compound, space group, functional, remark, E_f [eV per atom]
Cs2HgSn3S8, #19, revPBE, it relaxed far from the starting structure, -0.60